Crystal, Symmetry, Case, Method, Remark, Result
CuYS2, C2/m, -, r²SCAN+rVV10, -, net magnetic moment 0.00 μB per atom
CsPbF3 (cesium lead fluoride), R-3, (01-12) slab, "HSE06, as a correction to r²SCAN", -, ionisation energy by HSE06 at the most stable face 6.08 eV; electron affinity by HSE06 0.59 eV
Ga19Sn5IrO40, Cm, -, r²SCANh, -, calculated band gap 1.86 eV
Pd27Rh3Y10, I4/m, -, PBEsol, -, density 10.18 g/cm³; energy above competing phases 26 meV/atom; states at Fermi level 0.61 per eV per atom
LaB3N(001), I4/mmm, -, r2SCAN, -, surface energy 1.33 J/m²
PbCu16Be7Ge8Te32, P1, -, HSEsol, -, net magnetic moment 0.00 μB per atom
PdGeO3, Pnma, -, r2SCAN, -, formation energy -1.14 eV per atom
Zn7Cu16Y6, Fm-3m, -, r2SCAN, -, net magnetic moment 0.00 μB per atom
orthorhombic silicon disulfide(110), Ibam, -, r2SCAN, -, surface energy 0.03 J/m²
baddeleyite-type hafnium oxide, -, -, G0W0@r²SCAN (with r²SCAN's spin-orbit coupling added), -, calculated least direct gap by G0W0 with spin-orbit coupling 6.27 eV; calculated excess of the least direct gap over the band gap by G0W0 with spin-orbit coupling 0.07 eV
YTbB4, P6/mmm, H in an interstitial position (H(i)), r²SCAN+rVV10, 4f moments left out, change of the cell's net moment with one H atom added 0.00 μB
spinel zinc ferrite(110), -, -, r²SCAN+U, -, surface energy 1.55 J/m²
IrIn19Bi12O48, P-1, -, r²SCANh, -, calculated least direct gap 2.34 eV; calculated band gap with spin-orbit coupling 2.04 eV; density 7.99 g/cm³; energy above competing phases 100 meV/atom
FeCu16Gd7O32, P2, -, r²SCAN+U, the magnetic order is undecided, largest atomic moment 6.90 μB; magnetisation 0.72 T; lead of parallel spins over the best other order -13 meV per magnetic atom
Sm3SbO7(110), Cmcm, -, r2SCAN, -, surface energy 1.31 J/m²
CuPdEr3, R3, H in an interstitial position (H(i)), r2SCAN, in a cell of 15 atoms, binding energy of one added H atom 1.11 eV; volume that one added H atom takes up -0.7 Å³